Calculated properties

Formula  Symmetry  Functional  Atomic volume [Å³ per atom]
Sc2RuCo  Fm-3m  PBEsol  15.2